Simulation summary

When N (space group C2/c, no. 15) (at 6 GPa) is calculated with GLLB-SC (remark: doubtful: the differences between the cells may be largely numerical noise or rounding), the effective mass of electrons is 1.42 m_e.
We ran DFT (LDA) on C18H10Cl2O2S2 (space group P-1, no. 2) (at 3 GPa) (remark: doubtful) and found that its effective mass of electrons is 4.58 m_e.
We ran rSCAN on tetragonal LaVO4 and found that its effective mass of electrons is 1.24 m_e.
We ran r2SCAN+rVV10 on CSe2 (space group Pnma, no. 62) and found that its effective mass of electrons is 1.40 m_e.
We ran DFT (r2SCAN) on ordered Sn0.5Ge0.5Se (space group Pmn21, no. 31) (+1% uniaxial strain along [100], other dimensions held) and found that its effective mass of electrons is 0.32 m_e.
We ran r2SCAN+D3(BJ) on As3TeS2 (space group P-3m1, no. 164) and found that its effective mass of electrons is 0.14 m_e.
When GeIn2S4 (space group C2/m, no. 12) is calculated with mTASK (remark: doubtful), the effective mass of electrons is 0.26 m_e.
We ran DFT (PBEsol) on CuH (space group P63mc, no. 186) (+1.2% biaxial strain in the (0001) plane) and found that its effective mass of electrons is 0.16 m_e.
When ordered Al2S0.5Se2.5 (space group C2/m, no. 12) is calculated with DFT (r2SCAN), the effective mass of electrons is 0.23 m_e.
When PdPbS2Te (space group C2/m, no. 12) is calculated with OFR2, the effective mass of electrons is 0.61 m_e.
We ran GLLB-SC on CsRbK2Sr4Bi4 (space group I4mm, no. 107) (-0.8% biaxial strain in the (001) plane) and found that its effective mass of electrons is 0.21 m_e.
When MgHgBe2Te4 (space group R3m, no. 160) is calculated with DFT (PBEsol), the effective mass of electrons is 0.11 m_e.
We ran TASK on cubic spinel ZnGa2O4 (+1.5% biaxial strain in the (001) plane) and found that its effective mass of electrons is 0.29 m_e.
When CsRbCdFeH6 (space group P3m1, no. 156) (on the lattice of CsRbMgFeH6) is calculated with LMBJ, the effective mass of electrons is 1.78 m_e.
We ran vdW-DF-cx on KNaLiCu3P2 (space group R3m, no. 160) and found that its effective mass of electrons is 0.12 m_e.
We ran hybrid DFT (HSE06) on CsNaOsO4 (space group I-4, no. 82) (-1% uniaxial strain along [001]) and found that its effective mass of electrons is 4.28 m_e.